DFT results

Within HISS, Au2 Mg1 Sr1 Zn2 (P-3m1, no. 164) is found to have a density of states within about 0.2 eV of the Fermi level of 0.360 states/eV per atom.

Within TM, Cu2 Fe1 Pt1 (P4mm, no. 99) is found to have a density of states within about 0.2 eV of the Fermi level of 0.567 states/eV per atom, a mean Fermi velocity of 4.712 10⁵ m/s, a spin polarisation near the Fermi level of -39.51 % and a largest spin moment on one atom of 2.884 μB.

Mg2NiAu (Fm-3m) was studied in MS2, where its density of states within about 0.2 eV of the Fermi level equals 0.438 states/eV per atom and its mean Fermi velocity equals 7.901 10⁵ m/s.

CrB-type YGe (Cmcm, no. 63) was studied in PBEsol, where its density of states within about 0.2 eV of the Fermi level equals 0.488 states/eV per atom, its mean Fermi velocity equals 4.774 10⁵ m/s, its shear modulus (Hill average) equals 59.10 GPa, its Young's modulus (Hill average) equals 144.6 GPa, its Poisson's ratio (Hill average) equals 0.224 and its longitudinal speed of sound in a polycrystal equals 5.219 km/s.

Co2 Ga1 Sc3 (P4/mmm, no. 123) ([001] axis strained uniaxially by -3.6%) was studied in PBEsol, where its density of states within about 0.2 eV of the Fermi level equals 0.506 states/eV per atom, its spin polarisation near the Fermi level equals 19.22 %, its largest spin moment on one atom equals 0.541 μB and its uniaxial stress, positive in tension equals -3.679 GPa.

Within r2SCAN, Rh1 W1 (Pmma, no. 51) is found to have a density of states within about 0.2 eV of the Fermi level of 0.722 states/eV per atom, a mean Fermi velocity of 5.163 10⁵ m/s, a Drude plasma energy (mean over directions) of 6.797 eV and a resistivity times mean free path, ρλ (mean over directions) of 6.790 10⁻¹⁶ Ω m².

As1 Ga1 Mo1 (P4/nmm, no. 129) (fixed TaGaAs cell) was studied in r2SCAN, where its density of states within about 0.2 eV of the Fermi level equals 0.139 states/eV per atom.

Within PBEsol, Al5 Co1 Y1 (P4/mmm, no. 123) is found to have a density of states within about 0.2 eV of the Fermi level of 0.272 states/eV per atom, a shear modulus (Hill average) of 74.82 GPa, a Young's modulus (Hill average) of 179.5 GPa, an elastic constant C11 of 208.6 GPa, an elastic constant C12 of 43.13 GPa and an elastic constant C13 of 44.91 GPa.

Within LDA, Bi2 S1 Se1 (R3m, no. 160) is found to have a density of states within about 0.2 eV of the Fermi level of 0.391 states/eV per atom and a mean Fermi velocity of 7.104 10⁵ m/s.

Within PBEsol, YFe2Ga2C (P4/mmm) is found to have a density of states within about 0.2 eV of the Fermi level of 0.612 states/eV per atom, a shear modulus (Hill average) of 115.9 GPa, a Young's modulus (Hill average) of 283.5 GPa, an elastic constant C11 of 370.9 GPa, an elastic constant C12 of 109.2 GPa and an elastic constant C13 of 87.36 GPa.

Within HISS, Lu3 S2 Se1 (P-3m1, no. 164) is found to have a density of states within about 0.2 eV of the Fermi level of 0.383 states/eV per atom.

Within HSE06, C3 Ta2 Ti2 (C2/m, no. 12) (fixed Cr<sub>2</sub>Ta<sub>2</sub>C<sub>3</sub> cell) is found to have a density of states within about 0.2 eV of the Fermi level of 0.159 states/eV per atom.

Ca2 Cu3 (Immm, no. 71) was studied in BEEF-vdW, where its density of states within about 0.2 eV of the Fermi level equals 0.522 states/eV per atom.

full-Heusler TiCo<sub>2</sub>Ga was studied in WC, where its density of states within about 0.2 eV of the Fermi level equals 0.470 states/eV per atom, its mean Fermi velocity equals 2.794 10⁵ m/s, its spin polarisation near the Fermi level equals 69.59 % and its largest spin moment on one atom equals 0.571 μB.

Ag1 In2 (R-3m, no. 166) was studied in r2SCAN, where its density of states within about 0.2 eV of the Fermi level equals 0.378 states/eV per atom and its mean Fermi velocity equals 11.78 10⁵ m/s.

VFeF6 (R-3) (-2% biaxial strain in the (0001) plane) was studied in MS-PBEl, where its density of states within about 0.2 eV of the Fermi level equals 0.663 states/eV per atom, its spin polarisation near the Fermi level equals -100 % and its largest spin moment on one atom equals 4.076 μB.

Ge1 In4 S3 (I4/mmm, no. 139) was studied in LDA, where its density of states within about 0.2 eV of the Fermi level equals 0.256 states/eV per atom.

Se4 Ta1 Te2 Zr2 (C2/m, no. 12) was studied in HISS (remark: doubtful), where its density of states within about 0.2 eV of the Fermi level equals 0.233 states/eV per atom.

MgSc2N (R-3m) was studied in vdW-DF3-opt1, where its density of states within about 0.2 eV of the Fermi level equals 0.698 states/eV per atom and its mean Fermi velocity equals 2.560 10⁵ m/s.

Mg1 Se2 (I4/mcm, no. 140) was studied in PBEsol, where its density of states within about 0.2 eV of the Fermi level equals 0.139 states/eV per atom.

Sc4CB (P2/m) was studied in LDA, where its density of states within about 0.2 eV of the Fermi level equals 1.093 states/eV per atom.

Within r2SCAN, Au1 Ca1 Zn2 (R3m, no. 160) is found to have a density of states within about 0.2 eV of the Fermi level of 0.447 states/eV per atom, a mean Fermi velocity of 7.449 10⁵ m/s, a Drude plasma energy (mean over directions) of 6.400 eV, a Drude plasma energy (in the basal plane) of 7.198 eV, a Drude plasma energy (along c) of 4.391 eV and a resistivity times mean free path, ρλ (mean over directions) of 11.07 10⁻¹⁶ Ω m².

Al3 Ir1 La1 (I4mm, no. 107) (fixed LaIrGa<sub>3</sub> cell) was studied in N12, where its density of states within about 0.2 eV of the Fermi level equals 0.622 states/eV per atom.

Within SOGGA, Hf3 N1 Ta1 (Pm-3m, no. 221) is found to have a density of states within about 0.2 eV of the Fermi level of 0.557 states/eV per atom.

Within HSE06, Ga1 Ge1 Ni1 (P4/nmm, no. 129) is found to have a density of states within about 0.2 eV of the Fermi level of 0.262 states/eV per atom.

Within BEEF-vdW, Lu2ZnC (P63/mmc) (on the lattice of Sc2ZnC) is found to have a density of states within about 0.2 eV of the Fermi level of 0.808 states/eV per atom.

Within SCAN, TiNiCoAl (F-43m) (at 8 GPa) is found to have a density of states within about 0.2 eV of the Fermi level of 0.820 states/eV per atom and a mean Fermi velocity of 2.937 10⁵ m/s.

Within PBEsol, CaAgIn (I4/mmm) is found to have a density of states within about 0.2 eV of the Fermi level of 0.404 states/eV per atom, a shear modulus (Hill average) of 21.58 GPa, a Young's modulus (Hill average) of 56.04 GPa, an elastic constant C11 of 76.32 GPa, an elastic constant C12 of 25.20 GPa and an elastic constant C13 of 32.47 GPa.

Within HSEsol, Ag2 Au1 In1 (P4/mmm, no. 123) is found to have a density of states within about 0.2 eV of the Fermi level of 0.237 states/eV per atom and a mean Fermi velocity of 14.36 10⁵ m/s.

Within PBEsol, Cu4 Ga1 Lu1 (Cmmm, no. 65) is found to have a density of states within about 0.2 eV of the Fermi level of 0.458 states/eV per atom, a shear modulus (Hill average) of 57.31 GPa, a Young's modulus (Hill average) of 149.7 GPa, a Drude plasma energy (mean over directions) of 6.510 eV, a resistivity times mean free path, ρλ (mean over directions) of 8.845 10⁻¹⁶ Ω m² and a Poisson's ratio (Hill average) of 0.306.

Within HSE06, Ba2MgIn3 (Cm) is found to have a density of states within about 0.2 eV of the Fermi level of 0.414 states/eV per atom.

FeCo2PtN (P4/mmm) was studied in PBEsol+SOC, where its density of states within about 0.2 eV of the Fermi level equals 0.869 states/eV per atom, its largest spin moment on one atom equals 2.656 μB and its largest orbital moment on one atom, in size equals 0.131 μB.